DFT (LDA) gives hexagonal Ce7Ni3 in P6_3mc (remark: it relaxed far from the starting structure) an E_f of -0.10 eV/atom.